InAsO$_{4}$ (indium arsenate) (C222$_{1}$) was studied in DFT (LDA) (remark: doubtful), where its harmonic mean of the directional hole effective masses equals 3.760 m₀.
ZrNi$_{2}$As$_{2}$ (I4/mmm) was studied in MS-PBEl, where its optical reflectance for 589 nm light equals 53.18 %, its real part of the complex refractive index at 589 nm equals 2.929, its 589 nm extinction coefficient equals 3.097, its real part of the complex refractive index at 193 nm equals 1.836 and its 193 nm extinction coefficient equals 2.166.
Ca$_{4}$Cu$_{8}$GaGeAs$_{6}$ (I$\bar{4}$2m) was studied in hybrid DFT (HSE06), where its formation energy equals -0.6 eV/atom.
Fe$_{2}$In$_{3}$ (P$\bar{3}$m1) (+2% biaxial strain in the (0001) plane, other dimensions held) was studied in AM05, where its average DOS within approximately ±0.2 eV of the Fermi level equals 0.515 states/eV per atom, its spin polarization ratio near the Fermi energy equals -44.68 % and its maximum atom-resolved spin moment equals 2.291 Bohr magnetons.